Computed values

With rev-vdW-DF2, we obtain for scission of surface-bound Co(CO)4 into surface-bound Co(CO)3 and CO on Co(0001) (remark: it probably has a faster way to split; further bonds break past the saddle) a stretched Co-O bond length in the TS geometry (bond breaking) of 2.48 Å, an imaginary frequency of the transition state (magnitude, rigid slab) of 75 cm-1, a net atomic Bader charges summed over the adsorbate in the transition state of -1.50 e and a ΔZPE‡ (forward) of 0.00 eV.
Calculations on the reaction Co(acac)* → Co* + acac* on Al/Co-terminated CoAl(110) (acac: acetylacetonate) with rev-vdW-DF2 (remark: DFT didn't follow the whole path) yield a stretched Co-O bond length in the TS geometry (bond breaking) of 2.41 Å, an imaginary frequency of the transition state (magnitude, rigid slab) of 65 cm-1, a net atomic Bader charges summed over the adsorbate in the transition state of -1.44 e and a ΔZPE‡ (forward) of -0.01 eV.